| Compound | Symmetry | Functional | Bulk modulus B0 [GPa] |
|---|---|---|---|
| hexagonal Laves phase LuRe₂ | - | DFT-r2SCAN | 228 |
| Fe₂OF₃ | Imma | r²SCAN+U | 132 |
| Na2TlSb | Fm-3m | r²SCAN+rVV10 | 29 |
| TaNbAs4 | Cm | DFT-r2SCAN | 139 |
| SrInAs | Pnma | r²SCAN+rVV10 | 43 |
| L21 MgNi₂Sn | - | DFT-r2SCAN | 130 |
| La₂RhIr | Amm2 | DFT-r2SCAN | 87 |
| FeInIrO₆ | P-31c | r²SCAN+U | 178 |
| MoCrC | P2₁/c | DFT-r2SCAN | 208 |
| Sr₃Au₄Sn₇ | C2/m | DFT-r2SCAN | 60 |
| Pt3Ga | P4/mbm | DFT-r2SCAN | 234 |
| Ba₂Zn₂SnAs₄ | C2/m | r²SCAN+rVV10 | 54 |